DFT results

| formula | space group | method | result |
|---|---|---|---|
| monoclinic Sc$_{2}$IrSi$_{3}$ | Cm | r2SCAN | states at the Fermi level per eV per atom of its element (Sc 3d) 0.81; states at the Fermi level per eV per atom of its element (Ir 5d) 0.37; states at the Fermi level per eV per atom of its element (Si 3p) 0.26 |
| BCo₄Ho | P6/mmm | r2SCAN | states at the Fermi level per eV per atom of its element (Ho 5d) 0.28; states at the Fermi level per eV per atom of its element (Co 3d) 0.63; states at the Fermi level per eV per atom of its element (B 2p) 0.23 |
| tetragonal Cr$_{8}$Mn | I4/mmm | r2SCAN | states at the Fermi level per eV per atom of its element (Cr 3d) 0.30; states at the Fermi level per eV per atom of its element (Mn 3d) 0.47 |
| orthorhombic HfTaW$_{14}$ | Cmmm | r2SCAN | states at the Fermi level per eV per atom of its element (Hf 5d) 0.24; states at the Fermi level per eV per atom of its element (Ta 5d) 0.24; states at the Fermi level per eV per atom of its element (W 5d) 0.28 |
| monoclinic Sc$_{3}$Hf$_{2}$ZrN$_{6}$ | C2/m | r2SCAN | states at the Fermi level per eV per atom of its element (Sc 3d) 0.30; states at the Fermi level per eV per atom of its element (Hf 5d) 0.35; states at the Fermi level per eV per atom of its element (Zr 4d) 0.56; states at the Fermi level per eV per atom of its element (N 2p) 0.079 |
| tetragonal Ca$_{2}$Au$_{2}$Sn | P4/mbm | r2SCAN | states at the Fermi level per eV per atom of its element (Ca 3d) 0.27; states at the Fermi level per eV per atom of its element (Au 5d) 0.040; states at the Fermi level per eV per atom of its element (Sn 5s) 0.038; states at the Fermi level per eV per atom of its element (Sn 5p) 0.51 |
| hexagonal LaPdP | P6$_{3}$/mmc | r2SCAN | states at the Fermi level per eV per atom of its element (La 5d) 0.27; states at the Fermi level per eV per atom of its element (La 4f) 0.026; states at the Fermi level per eV per atom of its element (Pd 4d) 0.043; states at the Fermi level per eV per atom of its element (P 3p) 0.071 |
| hexagonal TbMn$_{6}$Sn$_{6}$ | P6/mmm | r2SCAN | states at the Fermi level per eV per atom of its element (Tb 5d) 0.66; states at the Fermi level per eV per atom of its element (Mn 3d) 0.77; states at the Fermi level per eV per atom of its element (Sn 5s) 0.060; states at the Fermi level per eV per atom of its element (Sn 5p) 0.29 |
| orthorhombic Zr$_{6}$MoRu$_{5}$ | Cmmm | r2SCAN | states at the Fermi level per eV per atom of its element (Zr 4d) 0.25; states at the Fermi level per eV per atom of its element (Mo 4d) 0.74; states at the Fermi level per eV per atom of its element (Ru 4d) 0.26 |
| trigonal BaSrAu$_{2}$P$_{2}$ | P$\bar{3}$m1 | r2SCAN | states at the Fermi level per eV per atom of its element (Ba 5d) 0.20; states at the Fermi level per eV per atom of its element (Sr 4d) 0.069; states at the Fermi level per eV per atom of its element (Au 5d) 0.013; states at the Fermi level per eV per atom of its element (P 3p) 0.038 |
| tetragonal La$_{2}$RhPt$_{3}$As$_{4}$ | P$\bar{4}$m2 | r2SCAN | states at the Fermi level per eV per atom of its element (La 5d) 0.29; states at the Fermi level per eV per atom of its element (La 4f) 0.057; states at the Fermi level per eV per atom of its element (Rh 4d) 1.03; states at the Fermi level per eV per atom of its element (Pt 5d) 0.24; states at the Fermi level per eV per atom of its element (As 4s) 0.030; states at the Fermi level per eV per atom of its element (As 4p) 0.23 |
| ZrTi4 | I4/m | r2SCAN | states at the Fermi level per eV per atom of its element (Zr 4d) 0.85; states at the Fermi level per eV per atom of its element (Ti 3d) 1.07 |
| rhombohedral Ba$_{3}$Mg$_{2}$Ag$_{7}$ | R$\bar{3}$m | r2SCAN | states at the Fermi level per eV per atom of its element (Ba 5d) 0.82; states at the Fermi level per eV per atom of its element (Ag 4d) 0.025 |
| La2Ni3RhSi4 | P-4m2 | r2SCAN | states at the Fermi level per eV per atom of its element (La 5d) 0.65; states at the Fermi level per eV per atom of its element (La 4f) 0.070; states at the Fermi level per eV per atom of its element (Ni 3d) 0.37; states at the Fermi level per eV per atom of its element (Rh 4d) 0.50; states at the Fermi level per eV per atom of its element (Si 3p) 0.32 |
| hexagonal Sc$_{2}$CrAl$_{3}$ | P6$_{3}$/mmc | r2SCAN | states at the Fermi level per eV per atom of its element (Sc 3d) 0.51; states at the Fermi level per eV per atom of its element (Cr 3d) 0.29; states at the Fermi level per eV per atom of its element (Al 3p) 0.10 |
| monoclinic Cs$_{5}$Ac$_{2}$F$_{12}$ | C2/m | r2SCAN | states at the Fermi level per eV per atom of its element (Ac 6d) 0.003; states at the Fermi level per eV per atom of its element (Ac 5f) 0.035; states at the Fermi level per eV per atom of its element (F 2p) 0.93 |